Calculated properties

| formula | space group | case | functional | remark | result | lab value |
|---|---|---|---|---|---|---|
| Nb5Te4 | I4/m | (101) surface, 13.7 Å film | DFT (LDA) | - | computed bandgap 0.00 eV | - |
| ScHf$_3$Al$_8$ | P3m1 | neutral Hf vacancy ($\mathrm{V_{Hf}}$) (next to 12 Al, 1 Hf and 3 Sc), 36 atoms per supercell | HISS | - | DOS near E$_F$ (about ±0.4 eV) 0.276 states/eV per atom | - |
| ZrPt$_2$Se$_4$Te$_2$ | Cm | ultrathin sheet, 2L | optB88-vdW | - | computed bandgap 0.00 eV | - |
| HfTe | P-6m2 | - | DFT (r2SCAN) | - | a 3.751 Å; c lattice constant 3.849 Å; crystal density 10.84 g/cc; mean nearest-neighbor separation 2.897 Å; average distance from Hf to its 6 nearest neighbors 2.897 Å | - |
| ordered Ta$_{0.5}$Nb$_{0.5}$C | I4$_1$/amd | - | PET-OMAD-S (machine-learned potential) | - | second-order elastic constant C$_{44}$ 100.4 GPa; Voigt-Reuss-Hill Poisson ratio ν$_{VRH}$ 0.289; polycrystalline P-wave velocity 6.523 km s⁻¹; transverse acoustic velocity v$_T$ in polycrystalline form 3.554 km s⁻¹; Debye temperature from elastic constants 531.0 K | - |
| GaLuO$_3$ | Cmcm | - | optB88-vdW | doubtful: it includes the strain energy of another functional's geometry | formation energy -3.00 eV per atom | - |
| Y2Pt9Ag | P4/mmm | neutral Pt-on-Y antisite, 24-atom cell, from the pure elements | hybrid DFT (HSE06) | doubtful: it includes the strain energy of another functional's geometry | E$_f$ 4.86 eV | - |
| Gd2S3-type scandia | Pnma | - | hybrid DFT (HSE06) | - | formation energy -3.58 eV per atom | Sc2O3 (Ia-3): formation enthalpy = -1910.6 kJ/mol |
| VIr$_5$ | Cmmm | (100) surface plane, 3.8 Å thick film | r²SCAN+SOC | - | workfunction 5.23 eV | - |
| ordered YSc$_{1.5}$Ga$_{0.5}$N$_3$ | C2/m | neutral Sc vacancy ($\mathrm{V_{Sc}}$) (site 1 of 2), 36-atom supercell, elemental reference states | DFT (r2SCAN) | - | E$_f$ 8.58 eV | - |
| ZrTiCoPd | P4mm | - | DFT (PBEsol) | - | bulk modulus B 169 GPa | - |
| Sb2Te5 | C2/m | - | rev-vdW-DF2 | - | b 4.205 Å; crystal density 5.928 g/cc; conventional-cell β 116.9 deg; average distance from Te to its 2 nearest neighbors 2.996 Å | - |
| ordered Cd$_{0.4}$Hg$_{0.4}$Zn$_{0.2}$Se | I$\bar{4}$m2 | - | DFT (PBEsol) | - | atomic volume 27.2 Å³ per atom | - |
| magnesium iodide | P3m1 | ultrathin sheet, 4L | evGW0@r²SCAN | - | computed bandgap 5.86 eV | - |
| 2H-niobium disulphide | - | vanadium-for-Nb substitution, 1 out of 8 | HISS | - | largest local magnetic moment (spin contribution) 1.851 μ_B | - |
| Ni$_2$Sn$_3$ | - | (0001)-oriented slab, with a thickness of about 11 Å | HSE12 | - | computed bandgap 0.00 eV | - |